DFT results

We ran B3PW91 on Cu2ZnSnSe4 (I-42m) and found that its theoretical electronic band gap is 0.94 eV. In the lab, Cu2ZnSnSe4 (kesterite, I-4) shows a band gap of 1.05 eV (300 K, direct).